Computed values

Task: estimate the PBEsol result for Rh2O3(III)-type In2O3 (applied [100]–[001] shear of +1.5%).
Answer: me* 0.15 m_0
In the lab, unstrained In2O3 (Ia-3) shows an electron mass of 0.3 m_e (crystalline).

Task: estimate the PBE result for BiLiGe2O6 (P4/mmm, No. 123).
Answer: me* 0.21 m_0

Task: estimate the PBE result for HfSiO4 (P-3m1).
Answer: me* 0.78 m_0

Task: estimate the r²SCAN+rVV10 result for TeGeO4 (Cmmm, No. 65).
Answer: me* 0.82 m_0

Q: What does AM05 give for SnNaP (P63mc, No. 186) ((10-10) in-plane biaxial strain of +3%, no out-of-plane cell relaxation)?
A: The me* is 0.27 m_0.

Task: estimate the r²SCAN result for ordered WSe1.5Te0.5 (P3m1, No. 156) ((0001) in-plane biaxial strain of +1%, no out-of-plane cell relaxation).
Answer: me* 0.48 m_0

Task: estimate the LDA result for AuAlO2 (R-3m).
Answer: me* 0.61 m_0

Q: What does r²SCAN give for MoCrO6 (Pm, No. 6) (remark: doubtful)?
A: The me* is 1.45 m_0.

Task: estimate the MS2 result for Zn2CdMgO4 (Amm2, No. 38) (-2.4% biaxial strain parallel to (001)).
Answer: me* 0.18 m_0

Task: estimate the PBEsol result for Li4PCl (R-3m, No. 166) (+1% biaxial strain parallel to (0001)).
Answer: me* 0.31 m_0

Q: What does PBEsol give for AlGa2In2P5 (Cm, No. 8) (+2% biaxial strain parallel to (010))?
A: The me* is 0.09 m_0.

Q: What does PBE give for Ge2ZrTiO6 (I4mm, No. 107)?
A: The me* is 0.45 m_0.

Task: estimate the PBE result for Al4Te2SeS (Pm) (+1% biaxial strain in the (100) plane, other dimensions held).
Answer: me* 0.61 m_0

Task: estimate the r²SCAN+D3(BJ) result for GaInSeTe (P63mc, No. 186).
Answer: me* 0.11 m_0

Q: What does r²SCAN give for Zr2SrBaO6 (Cmcm, No. 63) (+1.6% biaxial strain parallel to (001))?
A: The me* is 0.62 m_0.

Task: estimate the SCAN result for Zn2CdMgTe4 (P-4m2, No. 115).
Answer: me* 0.12 m_0